At the r2SCAN+rVV10//rev-vdW-DF2 level, the reaction Al(CH3)2(Cp)* → Al(CH3)2* + (Cp)* on Al-terminated θ-CuAl2(001) (remark: the same calculation in rev-vdW-DF2 missed its lab check; an adsorbate's ring lies on the surface, and has nearly left its metal; DFT didn't follow the whole path) shows an intrinsic activation energy of the surface step, from the adsorbed reactant of 0.27 eV. At the optB88-vdW//rev-vdW-DF2 level, the reaction Ir(EtCp)(cod)* → Ir(EtCp)* + cod* on Ir(111) precovered with 1.2 (EtCp) per nm² (1.61 nm² cell, cod: 1,5-cyclooctadiene) (remark: the same calculation in rev-vdW-DF2 missed its lab check on clean surfaces' barriers; a lower path, on which other bonds change too, may exist; DFT didn't follow the whole path) shows an intrinsic activation energy of the surface step, from the adsorbed reactant of 2.18 eV and an ETS relative to the gas-phase reactant of 0.54 eV. At the r2SCAN+rVV10//rev-vdW-DF2 level, the reaction Ru(cymene)(tmm)* → Ru(cyclo[C(C(CH3)2)CHCHC(CH3)CHCH])(tmm)* + H* on Ru(0001) precovered with 10.1 H per nm² (1.59 nm² cell, cymene: p-cymene, tmm: trimethylenemethane) (remark: the same calculation in rev-vdW-DF2 missed its lab check on clean surfaces' barriers; the search may have missed a lower arrangement of the layer) shows an intrinsic activation energy of the surface step, from the adsorbed reactant of 0.16 eV and a TS energy shift, covered minus clean surface, gas-referenced of 0.46 eV. According to RPBE//rev-vdW-DF2, the reaction MoF6* → MoF5* + F* on Mo(110) precovered with 10.7 CO per nm² (1.12 nm² cell) (remark: the reactant is unbound in this method, so this means little) has an intrinsic activation energy of the surface step, from the adsorbed reactant of 0.32 eV. According to RPBE//rev-vdW-DF2, the reaction RhCp(CO)2* → Rh(CO)2* + (Cp)* on Rh(211) precovered with 7.9 NH per nm² (1.78 nm² cell) (remark: an adsorbate's ring lies on the surface, and has nearly left its metal) has an intrinsic activation energy of the surface step, from the adsorbed reactant of 0.41 eV. At the r2SCAN+rVV10//rev-vdW-DF2 level, the bond-breaking step that turns adsorbed AlHCl into adsorbed AlCl plus hydrogen adatom on Al/Ru-terminated RuAl(110) (remark: the same calculation in rev-vdW-DF2 missed its lab check; the slab's lower magnetic state isn't used; the top lies below the separated reactants or products) shows an intrinsic activation energy of the surface step, from the adsorbed reactant of 0.04 eV. According to r2SCAN+rVV10//rev-vdW-DF2, the reaction Si3H8* → SiH3SiH2* + SiH3* on Ni/Si-terminated NiSi(111) precovered with 1.9 dmap per nm² (1.54 nm² cell, dmap: 1-dimethylamino-2-propoxide) (remark: the same calculation in rev-vdW-DF2 missed its lab check on clean surfaces' barriers; an adsorbed state may be short-lived; it may split as it lands; the layer has a lower arrangement that the search missed; getting through the layer probably has a higher barrier; only an estimate, as no saddle converged) has an intrinsic activation energy of the surface step, from the adsorbed reactant of 0.28 eV. At the r2SCAN+rVV10//rev-vdW-DF2 level, the reaction HfH(cyclo[CCHCHCHCH])(Cp)* → HfH(Cp)* + cyclo[CCHCHCHCH]* on Hf/N-terminated HfN(100) (remark: the same calculation in rev-vdW-DF2 missed its lab check; the saddle has no imaginary mode on a rigid slab) shows an intrinsic activation energy of the surface step, from the adsorbed reactant of 1.48 eV.